Simulation summary

With rSCAN, we obtain for NbO6TaV [Cm] (remark: doubtful: it includes the strain energy of another functional's geometry) an energy of mixing from Ta2VO6 and Nb2VO6 in the C2/m structure of -0.464 meV/atom.